Computed values

compound	space group	case	theory	remark	result
orthorhombic MnCaO<sub>3</sub>	-	-	r2SCAN	-	phonon mean free path at 50% cumulative lattice thermal conductivity at 300 K (BTE, r2SCAN) 38.7 nm; four-phonon scattering rate of heat-carrying phonons normalized to their total rate at 300 K (Boltzmann equation, r2SCAN functional) 6.8 %
Sn<sub>3</sub>Se<sub>3</sub>S	P2<sub>1</sub>/m	(100) slab	r²SCAN+rVV10	-	surface energy σ 0.26 J m⁻²
GaZn<sub>2</sub>AgS<sub>4</sub>	I-4	-	r2SCAN	-	magnetic moment per atom 0.00 Bohr magnetons per atom
Pt<sub>2</sub>BiTe<sub>3</sub>	P-3m1	-	Eliashberg theory (on r²SCAN's linear response, with PBEsol's spin-orbit correction)	-	λ<sub>ep</sub>⟨(ħω)²⟩ 58.1 meV²; ω<sub>log</sub> (r2SCAN, with any SOC correction) 9.8 meV
InLa<sub>2</sub>Te	Cmcm	-	r²SCAN+rVV10	-	mean linear thermal expansion coefficient at 300 K within the full quasi-harmonic approximation (r2SCAN) 11.4 ppm/°C; absolute ratio of negative- to positive-Grüneisen mode contributions to thermal expansion at 300 K, calculated with r²SCAN 0.00 %
alpha-V<sub>2</sub>CoO<sub>6</sub>	C2/m	-	Boltzmann equation in r²SCAN+U	-	coherence fraction κ<sub>C</sub>/κ<sub>L</sub> at 300 K (r2SCAN+U, BTE) 10.00 %; mean relative phonon linewidth at 300 K (BTE, r2SCAN+U) 3.50 %
Mg2CdO3	I4/mmm	(110) surface	r²SCAN+rVV10	-	surface energy σ 0.86 J m⁻²
Zr<sub>5</sub>C<sub>4</sub>O	R-3m	-	linear response in r²SCAN	-	electron-phonon mass enhancement parameter λ 1.11
Ca3BN3	P4/mmm	-	HSE06	-	magnetic moment per atom 0.00 Bohr magnetons per atom
V<sub>2</sub>CaO<sub>6</sub>	C2/m	-	r2SCAN	-	crystal density 3.10 g/cc; energy above the convex hull of competing phases -15 meV atom⁻¹; energy of cohesion 5.97 eV per atom
Ag2GaAlS4	I-4	temperature: 300	Boltzmann equation in the hybrid HSE06	-	direction-averaged lattice thermal conductivity κ<sub>lat</sub> at 300 K from the HSE06 phonon BTE 1.30 W/m·K; lowest principal lattice thermal conductivity (LTC) at 300 K from an HSE06 phonon BTE calculation 1.15 W/m·K; ratio of maximum to minimum directional lattice thermal conductivity at 300 K from the Boltzmann transport equation with HSE06 1.19; average phonon linewidth-to-frequency ratio at 300 K from the Boltzmann transport equation with HSE06 3.57 %; coherence (tunnelling) conductivity normalised to total κ<sub>L</sub> at 300 K (HSE06 + BTE) 9.16 %
Y<sub>2</sub>O<sub>4</sub>	C2/m	-	Boltzmann equation in the hybrid HSE06	-	coherence (tunnelling) conductivity normalised to total κ<sub>L</sub> at 300 K (HSE06 + BTE) 1.16 %; ratio of maximum to minimum directional lattice thermal conductivity at 300 K from the Boltzmann transport equation with HSE06 1.18; lowest principal lattice thermal conductivity (LTC) at 300 K from an HSE06 phonon BTE calculation 15.13 W/m·K; average phonon linewidth-to-frequency ratio at 300 K from the Boltzmann transport equation with HSE06 1.24 %; average lattice thermal conductivity at 300 K (HSE06) 16.94 W/m·K
Ca<sub>2</sub>GeSe<sub>2</sub>S<sub>2</sub>	Ama2	-	PBEsol, with the gap widened to HSE06's	-	optical dielectric constant ε<sub>∞</sub> with the gap opened to match HSE06 5.6; ε<sub>static</sub> (E<sub>g</sub> widened to the HSE06 value) 13.6
MgCaBaP<sub>2</sub>	Cmc2<sub>1</sub>	pair: Ba Ca	PET-MAD, in a cluster expansion on structures that the potential relaxed and DFT didn't	from a poor fit	antisite concentration at 1000 K from a cluster expansion fitted to a machine-learned potential 0.8 %
ScNdSb	I4/mmm	-	r2SCAN	-	shear modulus of elasticity 37 GPa; Young's modulus (Y) 93 GPa
LaCaN<sub>4</sub>	I4<sub>1</sub>/amd	-	r2SCAN	-	calculated bandgap energy 0.00 eV
TaCaN<sub>2</sub>	R-3m	-	the Boltzmann equation for a metal (r²SCAN, scaled by Ziman's formula, with PBEsol's spin-orbit correction)	-	phonon-limited resistivity at 77 K from the Ziman formula (r2SCAN, including any spin-orbit correction) 11.09 micro-ohm cm
SnSiO<sub>3</sub>	R-3	-	strained cells' levels (r²SCAN, without spin-orbit coupling)	-	valence-band deformation potential 4.8 eV
InCl<sub>2</sub>	Pnna	-	a calculation of effective masses (r²SCAN on HSE06's structure, without spin-orbit coupling)	-	energy separation between the highest and second-highest valence bands at the VBM k-point 0.00 eV
InPrBa<sub>2</sub>Se<sub>5</sub>	Cmc2<sub>1</sub>	-	HSE06	-	heavier-carrier mean m* from HSE06 0.883 m₀
TiCu<sub>3</sub>Se<sub>4</sub>	P-43m	-	anisotropic Eliashberg theory in r²SCAN	-	anisotropic Migdal–Eliashberg critical temperature T<sub>c</sub> calculated with r²SCAN 1.8 K
10H-SiC	P3m1	-	AMSET without the carriers' screening of phonons (r²SCAN's bands fitted to HSE06's, with spin-orbit coupling)	-	AMSET hole drift mobility at T = 600 K 37 cm2/V·s; maximum p-type power factor at 600 K from AMSET 18.2 μW/(cm K²); Seebeck coefficient calculated with AMSET at 600 K and a hole concentration of 10¹⁹ cm⁻³ 454 μV K⁻¹; peak p-type ZT at 600 K with an assumed lattice thermal conductivity 0.75; hole mobility μ<sub>h</sub> at 600 K along the second-highest-mobility axis (AMSET) 47 cm2/V·s; polar optical phonon scattering rate of holes in the pure crystal at 600 K 24.0 per ps
AuRbS<sub>3</sub>	C2/c	(001) slab	r²SCAN+rVV10	-	surface energy σ 0.22 J m⁻²
TiTa2C2	C2/c	-	r2SCAN	-	volume per atom 12.7 Å^3/atom
Al<sub>5</sub>Sb<sub>3</sub>Te<sub>3</sub>	Pmm2	(100) slab	r²SCAN+rVV10	-	surface energy σ 0.63 J m⁻²
Al<sub>2</sub>ZnGeN<sub>4</sub>	Pmn2<sub>1</sub>	-	r²SCAN+rVV10, Reuss's bound at 300 K	-	vdW-corrected r2SCAN Reuss bound on the bulk modulus at T = 300 K 195.6 GPa
Ti<sub>2</sub>Li<sub>2</sub>O<sub>5</sub>	Ccc2	-	HSE06	-	calculated bandgap energy 5.73 eV
ordered Bi<sub>2</sub>Te<sub>2.5</sub>Se<sub>0.5</sub>	C2/m	-	Meep, on r²SCAN+rVV10	-	ER of the wire-grid polarizer (WGP) at 193 nm 8.0 dB; TM transmittance of the wire-grid polarizer at 193 nm 22 %
V<sub>2</sub>Zn<sub>4</sub>O<sub>9</sub>	P2<sub>1</sub>	-	r²SCAN+U, of the electrons alone, at long wavelengths	-	linear birefringence 0.048; refractive index 2.065
GaNb<sub>6</sub>C<sub>4</sub>	Cmcm	-	r2SCAN	-	intermediate principal plasma energy normalized to the largest 0.97; total solar absorptance of a smooth, flat surface 43 %; light transmittance τ<sub>v</sub> of a layer of thickness 10 nm under daylight illumination 22 %; localised surface plasmon Q factor (−ε<sub>1</sub>/ε<sub>2</sub>) for 633 nm light 0.00; reflectivity R(λ = 633 nm) 52 %; reflectance difference between polarizations at 633 nm 2 points
PbCl2-type BaI<sub>2</sub>	-	(111) slab	r²SCAN+rVV10	-	surface energy σ 0.33 J m⁻²
NiAs-type TiSb	-	-	r²SCAN, harmonic	-	r2SCAN wavenumber of the lowest Γ-point optical phonon (negative when imaginary) 140 1/cm; maximum Γ-point phonon frequency ω<sub>max</sub> (r²SCAN, no non-analytic term correction) 243 1/cm; ω<sub>min</sub> at cell-doubling q-points (r2SCAN, negative if imaginary) 50 1/cm; largest-magnitude imaginary frequency in the r2SCAN phonon spectrum (shown as negative, 0 if none) 0 1/cm; phonon cutoff frequency from r2SCAN 248 1/cm; average phonon frequency ⟨ω⟩ calculated with r2SCAN 165 1/cm